Calculated properties

When hcp Ag (P63/mmc) (+0.5% uniaxial strain along [0001]) is calculated with DFT-PBE, the mean strain normal to the load axis is -0.150 %.
We ran DFT-PBEsol on tetragonal ordered PbS0.5Se0.5 (P4/mmm) (uniaxial [001] strain of +3%) and found that its mean strain normal to the load axis is -0.270 %.
We ran DFT-PBEsol on hexagonal HfTaAl3C4 (P-6m2) (uniaxial [1-100] strain of +1.6%) and found that its mean strain normal to the load axis is -0.406 %.
When wurtzite ZnS (uniaxial [11-20] strain of -3.6%) is calculated with DFT-PBEsol, the mean strain normal to the load axis is 1.049 %.
When monoclinic CoPt4Ni3Si8 (Pm) (uniaxial [001] strain of +2.4%) is calculated with DFT-PBE, the mean strain normal to the load axis is -0.734 %.
We ran DFT-PBEsol on 1T-Li2MnO2 (uniaxial [0001] strain of +1%) and found that its mean strain normal to the load axis is -0.246 %.
When Hf4WC5 (R-3m) (+1.6% uniaxial strain along [0001]) is calculated with DFT-PBEsol, the mean strain normal to the load axis is -0.366 %.
When alpha-WB (I41/amd) (uniaxial [001] strain of -4.5%) is calculated with DFT-r2SCAN, the mean strain normal to the load axis is 1.353 %.
We ran PBE+D3(BJ) on In5GaTe2Se4 (P3m1) (+0.5% uniaxial strain along [11-20]) and found that its mean strain normal to the load axis is -0.139 %.
We ran DFT-PBE on trigonal Al4TiC4 (P-3m1) (uniaxial [1-100] strain of +2%) and found that its mean strain normal to the load axis is -0.492 %.
When trigonal ordered Mg0.5Zn0.5O (P3m1) (uniaxial [0001] strain of +1.2%) is calculated with DFT-PBE, the mean strain normal to the load axis is -0.357 %.
When Al4Se3S (P3m1) (-0.5% uniaxial strain along [11-20]) is calculated with PBE+D3(BJ), the mean strain normal to the load axis is 0.111 %.
We ran DFT-PBEsol on Sn3CGe2 (I-4m2) (+3% uniaxial strain along [110]) and found that its mean strain normal to the load axis is -0.956 %.
We ran DFT-PBE on hexagonal LiBaBi (P-62m) (uniaxial [0001] strain of +2%) and found that its mean strain normal to the load axis is -0.638 %.
We ran DFT-PBE on AlCu (R-3m) (+0.5% uniaxial strain along [0001]) and found that its mean strain normal to the load axis is -0.119 %.
When trigonal Ni2Al (P-3m1) (uniaxial [11-20] strain of +4.5%) is calculated with DFT-r2SCAN, the mean strain normal to the load axis is -1.529 %.